| Compound | Symmetry | Functional | Result |
|---|---|---|---|
| Y3Mg2AgAu3 | No. 38 | r²SCAN | average partial charge on yttrium by Bader partitioning 1.71 e; average partial charge on magnesium by Bader partitioning 1.43 e; average partial charge on silver by Bader partitioning -0.73 e; average partial charge on gold by Bader partitioning -2.42 e |
| Ti3GaN | P4/mbm | r²SCAN | average partial charge on titanium by Bader partitioning 1.23 e; average partial charge on gallium by Bader partitioning -1.68 e; average partial charge on nitrogen by Bader partitioning -2.00 e |
| NpVF6 | Fm-3m | r2SCAN+U | average partial charge on neptunium by Bader partitioning 2.80 e; average partial charge on vanadium by Bader partitioning 1.74 e; average partial charge on fluorine by Bader partitioning -0.76 e |
| RhPt2Au | R-3m | r²SCAN | average partial charge on rhodium by Bader partitioning 0.23 e; average partial charge on platinum by Bader partitioning -0.12 e; average partial charge on gold by Bader partitioning 0.01 e |
| Ni2PtAl | No. 123 | r²SCAN | average partial charge on nickel by Bader partitioning -0.19 e; average partial charge on platinum by Bader partitioning -1.71 e; average partial charge on aluminum by Bader partitioning 2.09 e |
| Y3Cu5 | No. 63 | r²SCAN | average partial charge on yttrium by Bader partitioning 1.59 e; average partial charge on copper by Bader partitioning -0.95 e |
| Cs2In3 | No. 139 | r²SCAN | average partial charge on cesium by Bader partitioning 0.67 e; average partial charge on indium by Bader partitioning -0.44 e |
| Ca4Au3In | Pmmm | r²SCAN | average partial charge on calcium by Bader partitioning 1.37 e; average partial charge on gold by Bader partitioning -1.43 e; average partial charge on indium by Bader partitioning -1.18 e |
| Ce2Re3Si5 | No. 128 | r²SCAN | average partial charge on cerium by Bader partitioning 1.44 e; average partial charge on rhenium by Bader partitioning -0.68 e; average partial charge on silicon by Bader partitioning -0.17 e |
| RaGa2O4 | P6322 | r²SCAN | average partial charge on radium by Bader partitioning 1.68 e; average partial charge on gallium by Bader partitioning 1.92 e; average partial charge on oxygen by Bader partitioning -1.38 e |
| Ac2AlRhO6 | Fm-3m | r²SCAN | average partial charge on aluminum by Bader partitioning 2.60 e; average partial charge on rhodium by Bader partitioning 1.35 e; average partial charge on actinium by Bader partitioning 2.28 e; average partial charge on oxygen by Bader partitioning -1.42 e |
| ScCuAl2 | No. 63 | r²SCAN | average partial charge on scandium by Bader partitioning 1.47 e; average partial charge on copper by Bader partitioning -2.66 e; average partial charge on aluminum by Bader partitioning 0.59 e |
| C26H26Br2N4O2 | No. 2 | r2SCAN+rVV10 | average partial charge on carbon by Bader partitioning 0.26 e; average partial charge on hydrogen by Bader partitioning 0.04 e; average partial charge on oxygen by Bader partitioning -1.22 e; average partial charge on nitrogen by Bader partitioning -1.32 e; average partial charge on bromine by Bader partitioning -0.07 e |
| YPt2Cu2 | I4/mmm | r²SCAN | average partial charge on yttrium by Bader partitioning 1.87 e; average partial charge on platinum by Bader partitioning -1.12 e; average partial charge on copper by Bader partitioning 0.18 e |
| C17H14BrNO4 | No. 2 | r2SCAN+rVV10 | average partial charge on carbon by Bader partitioning 0.25 e; average partial charge on hydrogen by Bader partitioning 0.14 e; average partial charge on oxygen by Bader partitioning -1.18 e; average partial charge on nitrogen by Bader partitioning -1.35 e; average partial charge on bromine by Bader partitioning -0.10 e |
| TiW3 | Immm | r²SCAN | average partial charge on titanium by Bader partitioning 1.26 e; average partial charge on tungsten by Bader partitioning -0.42 e |
| Sr4PdPt3 | No. 25 | r²SCAN | average partial charge on strontium by Bader partitioning 1.34 e; average partial charge on palladium by Bader partitioning -1.13 e; average partial charge on platinum by Bader partitioning -1.41 e |
| RbRhF4 | No. 15 | r²SCAN | average partial charge on rubidium by Bader partitioning 0.92 e; average partial charge on rhodium by Bader partitioning 1.69 e; average partial charge on fluorine by Bader partitioning -0.65 e |
| Ba3BiRh2O9 | No. 164 | r²SCAN | average partial charge on barium by Bader partitioning 1.60 e; average partial charge on bismuth by Bader partitioning 2.08 e; average partial charge on rhodium by Bader partitioning 1.67 e; average partial charge on oxygen by Bader partitioning -1.14 e |
| C17H15ClO5 | No. 2 | r2SCAN+rVV10 | average partial charge on carbon by Bader partitioning 0.29 e; average partial charge on hydrogen by Bader partitioning 0.08 e; average partial charge on oxygen by Bader partitioning -1.17 e; average partial charge on chlorine by Bader partitioning -0.25 e |
| NiSbTe | Pmn21 | r²SCAN | average partial charge on nickel by Bader partitioning -0.08 e; average partial charge on antimony by Bader partitioning 0.28 e; average partial charge on tellurium by Bader partitioning -0.20 e |
| Na2BaTi2Si4O14 | Ima2 | r²SCAN | average partial charge on sodium by Bader partitioning 0.90 e; average partial charge on barium by Bader partitioning 1.66 e; average partial charge on titanium by Bader partitioning 2.34 e; average partial charge on silicon by Bader partitioning 3.34 e; average partial charge on oxygen by Bader partitioning -1.54 e |
| Na2LiBiBr6 | No. 146 | r2SCAN+rVV10 | average partial charge on sodium by Bader partitioning 0.87 e; average partial charge on lithium by Bader partitioning 0.91 e; average partial charge on bismuth by Bader partitioning 1.51 e; average partial charge on bromine by Bader partitioning -0.70 e |
| Ba3SrMo2O9 | P-3m1 | r2SCAN+U | average partial charge on barium by Bader partitioning 1.59 e; average partial charge on strontium by Bader partitioning 1.58 e; average partial charge on molybdenum by Bader partitioning 2.61 e; average partial charge on oxygen by Bader partitioning -1.29 e |
| NaCoZrSe3 | No. 11 | r²SCAN | average partial charge on sodium by Bader partitioning 0.88 e; average partial charge on cobalt by Bader partitioning 0.41 e; average partial charge on zirconium by Bader partitioning 1.97 e; average partial charge on selenium by Bader partitioning -1.09 e |
| BaCe2CoS5 | No. 140 | r²SCAN | average partial charge on barium by Bader partitioning 1.53 e; average partial charge on cerium by Bader partitioning 1.87 e; average partial charge on cobalt by Bader partitioning 0.87 e; average partial charge on sulfur by Bader partitioning -1.23 e |
| La2YTaO7 | No. 63 | r²SCAN | average partial charge on lanthanum by Bader partitioning 2.15 e; average partial charge on yttrium by Bader partitioning 2.28 e; average partial charge on tantalum by Bader partitioning 3.03 e; average partial charge on oxygen by Bader partitioning -1.37 e |
| ordered Zr0.5Ti0.5Ni | No. 166 | r²SCAN | average partial charge on zirconium by Bader partitioning 1.52 e; average partial charge on titanium by Bader partitioning 1.26 e; average partial charge on nickel by Bader partitioning -1.39 e |
| K3Na2TlBr6 | No. 12 | r2SCAN+rVV10 | average partial charge on potassium by Bader partitioning 0.83 e; average partial charge on sodium by Bader partitioning 0.88 e; average partial charge on thallium by Bader partitioning 0.64 e; average partial charge on bromine by Bader partitioning -0.82 e |
| CaLa2YRh | No. 123 | r²SCAN | average partial charge on calcium by Bader partitioning 0.90 e; average partial charge on lanthanum by Bader partitioning 0.62 e; average partial charge on yttrium by Bader partitioning 0.49 e; average partial charge on rhodium by Bader partitioning -2.54 e |
| Hg3PaS2Cl6 | No. 12 | r2SCAN+rVV10 | average partial charge on mercury by Bader partitioning 0.70 e; average partial charge on protactinium by Bader partitioning 2.50 e; average partial charge on sulfur by Bader partitioning -0.40 e; average partial charge on chlorine by Bader partitioning -0.64 e |
| PtSnSe4 | No. 10 | r2SCAN+rVV10 | average partial charge on platinum by Bader partitioning 0.19 e; average partial charge on tin by Bader partitioning 1.34 e; average partial charge on selenium by Bader partitioning -0.38 e |